Computed values

AgHg₃ in Pm3̄m
functional: r2SCAN meta-GGA
density ρ: 13.46 g/cm^3
energy relative to the most stable decomposition products: 101 meV/atom
cohesive energy of the solid: 0.96 eV/atom
density of states at the Fermi energy: 0.34 per eV per atom

AgNbCl6 in R-3
functional: r2SCAN+rVV10
total magnetic moment per atom: 0.00 Bohr magnetons per atom